Computed values

At the HSE06 on r²SCAN geometries level, a Ga atom (bonded to 4 O; 3.98 Å from the defect) at an O vacancy (charge +2; the missing O was bonded to 3 Ga; nearest metals Ga at 2.2 Å, Ga at 2.6 Å, Ga at 2.9 Å, Ga at 3.1 Å and Ga at 3.1 Å) in amorphous In-Ga-O with In:Ga = 1:5 (remark: such values missed their lab check; a learned potential made the glass) shows a ⁷¹Ga quadrupolar coupling constant C_Q of -18.1 MHz.
At the r²SCAN level, an Os-on-Ti substitution in TiRu (#221) (remark: not checked against measurements; may not be converged with the cell's size) shows a defect formation energy of dissolved Os, chemical potentials fixed by bulk Os and bulk Ti of 3.10 eV.
At the r²SCAN+rVV10 level, the reaction Ta-N + H2 → Ta-H + H-N of one molecule with one Ta-N bond in Ta3N5 (amorphous) (at the TS, representative 2.15 Å Ta–N bond, attacked Ta with 6 N neighbours, leaving N with 4 Ta neighbours at 77°, 103°, 163° to the bond) (remark: a learned potential made the glass; the attacked bond doesn't fully break) shows a Bader effective charge of the Ta being attacked of 2.54 e, a q_Bader(leaving N) of -1.54 e, a QTAIM charge of the molecule's attacking H atom of -0.25 e and a transferred-H Bader charge of 0.20 e.
At the PBEsol ΔSCF on r²SCAN+rVV10 geometries level, a C atom (in C5H14OSbSeSi; bonded to 3 H and Si; one of 3 alike) of the adsorbed product of the step O-Sb(OEt)2* + Se(SiMe3)2 → O-Sb(OEt)(Se(SiMe3))* + SiMe3(OEt) (earlier: Sb(OEt)3 binds at O-H and loses OEt as EtOH) on α-cristobalite SiO2(101) with 4.9 single silanols per nm² (coverage 0.61 per nm²) (remark: not checked against measurements; the product may have lower forms; less sure, as electrons probably drifted into a level that the hole pulls down) shows a core-level C 1s binding-energy shift (relative to C bonded to 3 H and Si in gaseous Se(SiMe3)2) of 0.02 eV.